| crystal | symmetry | theory | formation energy [eV per atom] |
|---|---|---|---|
| ScAuS2 | P3m1 | r2SCAN+D3(BJ)-ATM | -1.31 |